First-principles data

Formula, System, Method, Result
monoclinic (P21/c) Hf0.5Zr0.5O2 with La on 6.25% of the cation sites and compensating vacancies on 1.56% of the O sites, "clamped to the polar phase's (111) plane at +2% biaxial strain, in its own lowest orientation, one quasi-random Hf15Zr15La2O63 cell", r2SCAN+rVV10, effective coordination number of La 6.1; mean bond length of La 2.373 Å; effective coordination number of Hf 6.6; mean bond length of Hf 2.126 Å; effective coordination number of Zr 6.6; mean bond length of Zr 2.138 Å
La-doped polar orthorhombic ZrO2 (Pca2₁) with La on 6.25% of cation sites and charge-compensating vacancies on 1.56% of O sites, "(001)-oriented film at 0% biaxial strain, single Zr30La2O63 special quasirandom structure", r2SCAN+rVV10, effective coordination number of La 6.6; mean bond length of La 2.396 Å; effective coordination number of Zr 6.6; mean bond length of Zr 2.144 Å; effective coordination number of O 3.3; mean bond length of O 2.149 Å
La-doped polar orthorhombic HfO2 (Pca2₁) with La on 6.25% of cation sites and charge-compensating vacancies on 1.56% of O sites, "(001)-oriented film at -2% biaxial strain, single Hf30La2O63 special quasirandom structure", r2SCAN+rVV10, effective coordination number of La 6.4; mean bond length of La 2.375 Å; effective coordination number of Hf 6.7; mean bond length of Hf 2.115 Å; effective coordination number of O 3.3; mean bond length of O 2.118 Å